With DFT-r2SCAN, we obtain for the (010) surface of Sc4InN5 (Immm) (6.8 Å film) an EA of 2.82 eV.

With SevenNet-0 (machine-learned potential), we obtain for Ca4Li7Al (P2/m) a bulk modulus B_0 of 21 GPa.

Experimentally, Te (P3121) has an electron affinity of 4.6 eV. Calculations on a (0001)-oriented tellurium-I surface (11.9 Å thick) with PBEsol+D3 yield an EA of 5.04 eV.

Calculations on Y substituting for Hf in HfTaS3Se (P3m1) (1 in 4) with r2SCAN+rVV10 yield an electronic density of states near the Fermi level (within about 0.4 eV) of 0.337 states/eV per atom.

With PET-OMAD-S (machine-learned potential), we obtain for an aluminum atom occupying a zinc lattice site in beta-brass (CuZn) (Pm3̄m, cubic) (1/16 substitution) a substitution energy of -0.33 eV.

Calculations on a (010)-oriented film of AlBN₂ (roughly 10 angstroms thick, using the ordered phase's crystallographic axes, outermost aluminum atoms replaced by scandium) with DFT-PBE yield a ⟨d_NN⟩ of 1.676 Å, a height difference Δz between the highest and lowest atoms of 8.720 Å and a first-neighbor distance from a substitutional site to the film's host atoms of 1.960 Å.

With DFT-PBE, we obtain for the (001) surface of PdAu4 (C2/m) (18.0 Å film) (remark: doubtful: it includes the strain energy of another functional's geometry) an E_surf of 0.85 J m-2.

Calculations on a neutral vacant silicon site in C₂SiTa (P6₃mc, hexagonal) (32-site supercell) with DFT-PBE yield an electronic density of states near the Fermi level (within about 0.4 eV) of 0.341 states/eV per atom.